Calculated properties

LDA predicts that CoSi [P63/mmc] (remark: doubtful: it includes the strain energy of another functional's geometry) has an energy relative to the P213 structure of 774.1 meV/atom.